ordered ScAl0.5In0.5 [Fm-3m] was studied in RPA@r2SCAN, where its enthalpy of formation equals -0.42 eV atom⁻¹.
As3B2Ga [Imm2] was studied in MS-PBEl, where its enthalpy of formation equals -0.06 eV atom⁻¹.